Calculated properties

α-cristobalite SiO$_{2}$(101) precovered with 4.9 F/nm², with 0.6 O/nm² each then replaced by 2 F, reaction O(surface) + 2 HF(g) → 2 F(surface) + H2O(g), A = 1.63 nm² per surface cell by rev-vdW-DF2//r2SCAN+rVV10 (remark: not checked against measurements) -> integral reaction energy at this coverage, averaged from zero coverage -0.71 eV
underdense amorphous InGaZnO$_{4}$ of density 5.24 g/cm³, Zn atom (neighbours O at 1.99, 2.00 and 2.03 Å; H at 1.73 Å; nearest metal Zn at 2.73 Å; 1.73 Å from the defect) at an O vacancy holding one H (charge +1; as H on metal; the missing O was bonded to 1 In, 1 Ga and 1 Zn; nearest metals In at 2.1 Å, Zn at 2.4 Å, Ga at 3.3 Å, In at 3.5 Å and Zn at 3.7 Å) by HSE06 ΔSCF on r2SCAN geometries (remark: not checked against measurements; a learned potential made the glass; includes a lasting rearrangement of the glass; without the cell's charged background, about 0.2 eV higher per unit of positive charge) -> Zn 2p core-level binding energy shift relative to the Zn average in the defect-free film 0.30 eV